Calculated properties

Q: What does TASK on r2SCAN geometries give for InGaZnO₄ (space group R3m) with 6.25% Mg substitution on the Zn sublattice (7.7×10²⁰ cm⁻³) (layered Ga/Zn ordering, periodically repeated neutral impurities, r2SCAN lattice of the pure host crystal, spin-orbit coupling not included) (remark: not checked against measurements)?
A: The calculated undoped host band gap is 2.672 eV and the calculated energy gap between the highest occupied and lowest unoccupied bands of the doped cell on the k-point mesh is 2.731 eV.

Q: What does RPBE//r2SCAN+rVV10 give for the reaction SiH2Cl2(g) → SiHCl2* + H* (dissociative adsorption) at the two atoms of one dimer (bare Si and bare Si) on otherwise chlorine-terminated Si(001) 2x1 surface (2.36 nm² surface cell) (remark: not checked against measurements)?
A: The pre-reaction adsorption energy, negative when bound is 0.06 eV and the ΔE_rxn from the separated reactants to the product is -1.29 eV.

Task: estimate the r²SCAN result for a Si dangling bond (backed by three Si, a centre of the Pb family) near the interface of SiO₂/Si(001) (model 3) (0.9 Å into the Si from interface 1, EF at the Si VBM (p-type limit), against H₂ molecules) (remark: one site in one model; not checked against measurements).
Answer: E^f (q = +1), H-passivated site as reference 1.26 eV, E^f (q = 0), H-passivated site as reference 1.11 eV and E^f (q = -1), H-passivated site as reference 1.70 eV

Q: What does transition-state theory on r2SCAN+rVV10 give for the reaction O-H* + HfCl4 → O-HfCl3* + HCl at a full inhibitor layer of 3-hexyne (bound by hexyne + H* → C6H11*; 2.7 per nm²), less one molecule per cell, on amorphous TiO₂ with 4.1 OH/nm² (lateral cell area 1.46 nm², under 10 Pa of gas) (remark: not checked against measurements; an unconfirmed saddle; one patch of a glass that a learned potential made; with estimated vibrations)?
A: The Arrhenius activation energy referenced to the adsorbed state at 250 °C is 0.98 eV, the log10 A (s⁻¹), reaction from the adsorbed state, 250 °C is 13.1, the log10 of the rate constant from the adsorbed state in s⁻¹ at 250 °C is 3.6 and the lg of the reactive collision probability at the surface at 250 °C is 0.0.

Task: estimate the ωB97X-D3(BJ) result for gaseous Mo(MeCp)(CO)2(NO) (name: dicarbonyl(methylcyclopentadienyl)(nitrosyl)molybdenum).
Answer: zero-point energy 3.776 eV

Q: What does transition-state theory on ωB97M-V//r2SCAN+rVV10 with a CCSD(T) cluster correction give for the reaction O-Mo(NMe2)3* + H2O → O-Mo(NMe2)2(OH)* + HNMe2 (co-reactant's ligand exchange; following O-H* + Mo(NMe2)4 → O-Mo(NMe2)3* + HNMe2; the grafted Mo is bonded to one O of the surface) on α-cristobalite SiO₂(101) with 4.9 Q3 silanols (single Si-OH) per nm² (1.63 nm² surface cell) (remark: r2SCAN+rVV10 missed its lab check on barriers; a lower path may exist; the products lie above the transition state)?
A: The log k (base 10, s⁻¹) referenced to the adsorbed state, T = 300 °C is 9.9 and the log k (base 10, s⁻¹) referenced to the adsorbed state, T = 400 °C is 10.1.

Task: estimate the ωB97M-V//ωB97X-D3(BJ) result for the gas-phase dissociation Ga(MeCp)Me2⁺ → Ga(MeCp)Me + CH3⁺ (remark: not checked against measurements).
Answer: dissociation energy D_0 5.46 eV

Task: estimate the RPBE//rev-vdW-DF2 result for the reaction MoO(CH2CHCH2)* → MoO* + CH2CHCH2* on Mo(110) (remark: this method puts whole depositions too far uphill).
Answer: ΔE of reaction with adsorbates at infinite separation 0.53 eV

Q: What does r2SCAN-D4//ωB97X-D3(BJ) give for gas-phase RhF₂(NH₂) fragmenting into RhF(NH₂) and atomic fluorine (remark: not checked against measurements; a ground state's spin is unsure)?
A: The bond strength (BDE, 0 K) is 3.85 eV.

Q: What does r2SCAN+rVV10//rev-vdW-DF2 give for Ir(CH₂CHCH₂)₂* → Ir(CH₂CHCH₂)(CH₂CHCH)* + H* on Ir(111) (remark: the same calculation in rev-vdW-DF2 missed its lab check; the barrier may be far too high, as the path may not begin at the reactant's lowest pose)?
A: The activation energy (Ea) relative to the adsorbed reactant state is 0.65 eV.

Task: estimate the r2SCAN+rVV10//rev-vdW-DF2 result for the reaction SiHOCH(CH2N(CH3)2)(CH3)* → dmap* + SiH* on Ni/Si-terminated NiSi(010) (axes b < a < c) (dmap: 1-dimethylamino-2-propoxide) (remark: the same calculation in rev-vdW-DF2 missed its lab check).
Answer: activation energy (Ea) relative to the adsorbed reactant state 0.06 eV

Task: estimate the r²SCAN result for O on C's site at the C core of the basal 90° Shockley partial in SiC (P63mc) (4H polytype, Burgers vector 1/3⟨1-100⟩, line along ⟨11-20⟩, glide plane (0001), core structure: glide set, with the double-period reconstruction, one defect per 12.3 Å of line).
Answer: nearest-neighbor distance of O in bulk, q = +2 2 Å and Lowdin charge of O, bulk defect in charge state +2 -0.68 e

Task: estimate the GGA-PBEsol result for polar orthorhombic HfO₂ (space group 29) with cation-site In at 6.25% and compensating O vacancies on 1.56% of the O sublattice (one Hf₃₀In₂O₆₃ quasi-random supercell as a single-domain (111) film, equibiaxial strain of +2%, Voigt axes set with 1 on the long axis and 3 on the polarization vector counted from the fluorite structure) (remark: not checked against measurements).
Answer: effective piezoelectric coefficient d33,f of a clamped film along the film normal -0.58 pm/V

Task: estimate the rev-vdW-DF2 result for scission of surface-bound Rh(CH₂CHCH₂)(CH₂CHCH) into surface-bound Rh(CH₂CHCH₂) and CH₂CHCH on Rh(111) (remark: this method missed its lab check; the saddle has no imaginary mode on a rigid slab).
Answer: activation energy (Ea) relative to the adsorbed reactant state 0.40 eV

Q: What does HSE06 on r2SCAN geometries give for an In atom (bonded to 5 O; 2.65 Å from the defect) at an O vacancy holding two H (charge +2; as one H on metal and a hydroxyl; the missing O was bonded to 3 In and 1 Ga; nearest metals Ga at 1.8 Å, In at 2.3 Å, In at 2.5 Å, In at 2.5 Å and Ga at 3.6 Å) in amorphous indium gallium zinc oxide with an atomic ratio of In:Ga:Zn = 2:1:2 (remark: such values missed their lab check, which had only other elements; a learned potential made the glass)?
A: The C_Q(¹¹⁵In) is 315 MHz.

Task: estimate the r²SCAN result for polar orthorhombic (Pca21) HfO2 with Ti on 6.25% of the cation sites ((001) film at +1% biaxial strain, one quasi-random Hf30Ti2O64 cell) (remark: not checked against measurements).
Answer: unit-cell parameter a 5.295 Å, lattice parameter b 5.061 Å and c-axis lattice parameter 5.023 Å

Q: What does r2SCAN+rVV10 give for a parallel bilayer of HfS2 sliding from AbC AbC to AbC BcA stacking (stacking sequence read from the bottom up, capital letters denote anions)?
A: The unit-cell parameter frozen at the single-layer value is 3.627 Å.

Q: What does r2SCAN+rVV10 give for polar orthorhombic HfO₂ (space group 29) with cation-site Gd at 6.25% and compensating O vacancies on 1.56% of the O sublattice (stress-free, one SQS (Hf₃₀Gd₂O₆₃), homogeneous switching, polar layers become spacers and spacers become polar) (remark: another path to the same state is lower; 4f levels left out)?
A: The transition-state cell volume normalized per cation site is 35.58 Å³ and the calculated Eg (at the transition state) is 4.0 eV.

Q: What does GGA-PBEsol give for LiMgAuSn (F4̄3m, #216) (r2SCAN-optimized geometry) (remark: the lattice has imaginary phonons at 295 K in one or more functionals)?
A: The resistivity–mean free path product, constant-λ approximation is 25.4 ×10⁻¹⁶ Ω m².

Q: What does LAK on r2SCAN geometries give for a Ga atom (bonded to 4 O at 1.80 to 1.91 Å) (the higher in coupling of 2 such) in amorphous indium gallium oxide with an atomic In:Ga ratio of 1:1 (sample 1, generated by quenching, no defect introduced) (remark: such values missed their lab check; a learned potential made the glass)?
A: The ⁷¹Ga C_Q is -16.9 MHz.

Task: estimate the rev-vdW-DF2 result for the reaction CH3C(CH3)(O)NC(CH3)N* → CH3C(CH3)O* + CH3C(N)N* on Cu(111).
Answer: d(N–C) at the transition state for the bond being cleaved 2.28 Å, magnitude of the imaginary frequency at the transition state in the rigid-slab approximation 138 cm-1, net Bader charge of the adsorbate at the transition state -1.39 e and zero-point vibrational energy correction to the forward reaction barrier -0.08 eV

Task: estimate the r2SCAN+rVV10 result for a short-circuited metal-ferroelectric-metal capacitor with (001)-oriented Pca21 ZrO₂ and CoAl(110) electrodes (MFM stack with abrupt interfaces, single-domain FE of 8 cation layers, CsCl-type CoAl strained to the FE lattice, P counted from nonpolar cubic fluorite) (remark: not checked against measurements; the electrode is strained by up to 6.5%).
Answer: out-of-plane polarization change ΔPz from cubic fluorite to the film-center structure at zero field 65.4 μC/cm² and through-thickness strain in the middle of the film relative to bulk strained to the same in-plane lattice -0.5 %

Q: What does PBEsol on r2SCAN geometries give for an extra Co atom in amorphous SiO2 (charge +3, Fermi level at mid-gap, mean over cells' lowest sites) (remark: not checked against measurements; a learned potential made the glass; charge or spin leaves the guest in some cells)?
A: The insertion energy relative to bulk Co is 8.84 eV and the solution energy referenced to the isolated Co atom is 3.02 eV.

Task: estimate the transition-state theory on rev-vdW-DF2//r2SCAN+rVV10 result for the etch step NF3(g) → F (on 1 W) + NF2 (on 1 W) (NF3 breaking its N-F bond) on pristine W(110) surface (1.13 nm² surface cell) (remark: not checked against measurements).
Answer: base-10 logarithm of the forward rate per unoccupied site in s⁻¹, from the gas at 1 Torr, 600 °C 4.5